At the SevenNet-l3i5 (machine-learned potential) level, rhombohedral BaCaPtAl (space group No. 160) shows an elastic constant C44 of 0.73 GPa, a Poisson's ratio (Hill average) of 0.286, a longitudinal speed of sound in a polycrystal of 1.704 km/s, a transverse speed of sound in a polycrystal of 0.932 km/s and an elastic Debye temperature of 94.93 K.
At the CHGNet 0.3.0 (machine-learned potential) level, Cd3SeTe2 (space group P-3m1) (remark: without LO-TO splitting) shows a highest zone-center phonon frequency of 97 cm-1.
According to GGA-PBEsol, monoclinic CsHSe (space group No. 11) has a mean electron effective mass of 0.34 m_e.
At the LDA level, monoclinic MoSTe (space group No. 8) (-3% uniaxial strain along [010]) shows a calculated smallest direct gap of 1.175 eV.
According to r²SCAN, monoclinic BaMnSO (space group No. 11) has a calculated band gap of 1.97 eV.
At the LDA level, cubic Mo3WO8 (space group No. 221) (remark: doubtful: it includes the strain energy of another functional's geometry) shows an energy of mixing from MoO2 and WO2 in the Fm-3m structure of -10.39 meV/atom.
According to GGA-PBEsol, orthorhombic W3Cu (space group No. 71) has a formation energy of 0.34 eV/atom.
At the TM level, cubic CaGeF6 (space group No. 225) shows a formation energy of -3.09 eV/atom.
At the r²SCAN level, Y4As3Sb (space group Cmmm) shows a volume of 26.0 Å³/atom.
According to SOGGA, Hf3TaN (space group Pm-3m) (remark: without LO-TO splitting) has a highest zone-center phonon frequency of 554 cm-1.
According to GGA-PBEsol, cubic Ge6SiO8 (space group No. 216) has a shear modulus (Hill average) of 22.97 GPa, a Young's modulus (Hill average) of 58.06 GPa, an elastic constant C11 of 61.01 GPa, an elastic constant C12 of 30.94 GPa and an elastic constant C44 of 30.51 GPa.
According to HSE, cubic HfTaNbIr (space group No. 216) has a lowest optical phonon at the zone centre (negative if imaginary) of 139.8 cm⁻¹.
According to PET-OMat-S+D3(BJ) (machine-learned potential), orthorhombic CdHg2Zn3S6 (space group No. 25) has a volume of 22.4 Å³/atom.
According to LDA, hexagonal diamond Si (space group No. 194) (+0.5% uniaxial strain along [0001]) has a calculated smallest direct gap of 1.047 eV. Experiment gives unstrained Si (diamond, Fd-3m) a smallest direct gap of 3.4 eV (approximate).
At the r²SCAN level, Sc3As2S (space group Immm) (-3% biaxial strain in the (100) plane, other dimensions held) (remark: without LO-TO splitting) shows a highest zone-center phonon frequency of 322 cm-1.
According to GGA-PBEsol, Sc5AlN6 (space group P2/m) has a bulk modulus of 217 GPa.